Calculated properties

Q: What does PET-OMat-S (machine-learned potential) give for GeSi3 (P3m1) (-1% biaxial strain in the (10-10) plane)?
A: The strain energy is 2.520 meV atom⁻¹ and the average in-plane stress (tensile positive) is -1.898 GPa.

Q: What does HSE06@PBE give for GeSi₃O₈ (P4̄) (under biaxial strain of +2.4% in the (001) plane)?
A: The calculated energy band gap is 7.03 eV.

Q: What does GGA-PBEsol give for CsFeS2 (Immm) (+0.5% uniaxial strain along [010])?
A: The largest local spin magnetic moment μ_spin is 3.091 μB.

Q: What does revPBE+D3(BJ) give for Ag3Cl2Br (P-6m2) (remark: doubtful)?
A: The reciprocal of the direction-averaged inverse hole effective mass is 1.204 m₀.